Formula & Symmetry & Case & Functional & Remark & Result \\
\hline
Al$_{6}$PAs$_{2}$Sb$_{3}$ & #156 & - & revTPSS & doubtful: it includes the strain energy of another functional's geometry & enthalpy of formation -0.23 eV atom⁻¹ \\
RhAl3S6 & R-3 & - & r²SCAN & - & ε$_{s}$ 15.6 \\
Zr2PbGeS6Se2 & Cm & at 6 GPa & vdW-DF2 & - & calculated minimum direct band gap 0.659 eV \\
Cu$_{3}$InY$_{2}$ & #99 & in the Y$_{2}$AgCu$_{3}$ lattice & GGA-PBEsol & - & ρλ along the c-axis 26.13 10⁻¹⁶ Ω m² \\
ordered Ta$_{0.5}$Nb$_{0.5}$As$_{0.5}$P$_{0.5}$ & #44 & - & r2SCAN+SOC & - & calculated VBM–CBM gap 0.00 eV \\
AgCu$_{3}$Ti$_{2}$ & #187 & - & r²SCAN & - & mean density of states in a window of roughly ±0.4 eV centred on E$_{F}$ 0.669 states/eV per atom; highest zone-center phonon frequency of the computed cell 250.0 1/cm; alloy formation enthalpy from the P6/mmm parent compounds TiCu$_{2}$ and TiAg$_{2}$ 38.88 meV per atom \\
Al$_{3}$Co$_{5}$ & #229 & - & EAM (force field) & - & mean atomic volume 12.5 A^3/atom \\
Zn$_{2}$Ni$_{2}$CoFe$_{3}$N$_{2}$ & #69 & - & GGA-PBEsol & - & enthalpy of formation -0.20 eV atom⁻¹ \\
Ca3N2 & P-3m1 & +2.4% biaxial strain in the (10-10) plane & GGA-PBEsol & - & E$_{strain}$ 3.173 meV per atom; average in-plane stress (tensile positive) 1.291 GPa \\
ordered Sn$_{0.25}$Ge$_{0.25}$Si$_{0.5}$O$_{2}$ & #12 & - & r²SCAN & - & m$_{e}$* 0.32 mₑ \\
MoW3O8 & Pm-3m & - & SevenNet-l3i5 (machine-learned potential) & doubtful: the cell and its end members may not have kept one structure & alloy formation enthalpy from the Fm-3m parent compounds MoO$_{2}$ and WO$_{2}$ -20.71 meV per atom \\
GeTe2 & P-3m1 & - & LDA & - & mean atomic volume 26.6 A^3/atom \\
ordered BaS$_{0.25}$Se$_{0.75}$ & #123 & in the Sr$_{4}$SSe$_{3}$ lattice & HSE & - & lowest Γ-point phonon frequency excluding acoustic modes (imaginary reported as negative) 31.42 1/cm \\
ordered Sn$_{0.5}$Ge$_{0.5}$Te$_{1.25}$Se$_{0.75}$ & #1 & - & GGA-PBEsol & - & highest zone-center phonon frequency of the computed cell 270.5 1/cm; alloy formation enthalpy from the P-42c parent compounds SnGeSe$_{4}$ and SnGeTe$_{4}$ 4.570 meV per atom \\
Ba2HgCu & R3m & - & TPSS & doubtful: it includes the strain energy of another functional's geometry & enthalpy of formation -0.21 eV atom⁻¹ \\
ordered CaHf$_{0.5}$Ti$_{0.5}$Sb$_{2}$ & #10 & - & MACE-MPA-0 (machine-learned potential) & - & bulk modulus K 50 GPa \\